Computed values

- tetragonal Pd5ZnSe [P4/mmm]: r²SCAN+D3(BJ)-ATM density of states within about 0.2 eV of the Fermi level 0.275 states/eV per atom
- CaCdZn2S4 [Amm2], -1.5% uniaxial strain along [100]: PBEsol volume 22.8 Å³ per atom
- orthorhombic ordered Al0.8Ga0.2N [Immm]: HSE06 calculated smallest direct gap 4.838 eV
- ringwoodite (Mg2SiO4): r2SCAN lowest optical phonon at the zone centre (negative if imaginary) 209.4 cm⁻¹, mean electronic relative permittivity 2.901, long-wavelength refractive index (mean over directions) 1.703, birefringence (extraordinary less ordinary index) 0.000; vs experimental value: Mg2SiO4 (forsterite, Pnma): refractive index = 1.66 (at 589 nm), size of the birefringence = 0.035 (at 589 nm)
- orthorhombic Ti2MoAl5 [Pmm2]: r²SCAN+rVV10 formation energy -0.37 eV per atom
- MnP-type NiSi, -1% equibiaxial strain in (100): rSCAN calculated band gap 0.00 eV; vs experimental value: unstrained NiSi (Pnma): band gap = 0 eV (metallic, no gap)
- tetragonal BaSc2Y [P4/mmm]: r2SCAN (remark: without LO-TO splitting) highest zone-center phonon 172 cm⁻¹
- orthorhombic LuScGe2 [Amm2]: r2SCAN phonon-limited resistivity at 300 K 23.5 μΩ cm
- Cd4SnTe5 [R3m]: r2SCAN hole mass (harmonic mean over directions) 0.710 m_e
- Ba2SrO3 [Immm]: r²SCAN+D4 calculated band gap 2.55 eV
- orthorhombic MgTiZnGa [Pmmm]: HSE06 density of states within about 0.2 eV of the Fermi level 0.317 states/eV per atom, mean Fermi velocity 5.696 10⁵ m/s, shear modulus (Hill average) 63.52 GPa, Young's modulus (Hill average) 154.8 GPa, Poisson's ratio (Hill average) 0.218, longitudinal speed of sound in a polycrystal 5.753 km/s
- tetragonal AgCuZnGeS4 [I-4]: PBEsol bulk modulus 78 GPa
- cubic MgY3O [Pm-3m]: SCAN+rVV10 formation energy -1.37 eV per atom
- hexagonal ordered TaAs0.4P0.6 [P-6m2]: PBEsol (remark: doubtful) phonon-limited resistivity at 300 K 21.2 μΩ cm
- hexagonal TaPdGe [P-6m2]: HSE06 calculated band gap 0.00 eV
- GaAlS2Se [Cm], +2.4% uniaxial strain along [010]: DD-PBE0 calculated smallest direct gap 3.174 eV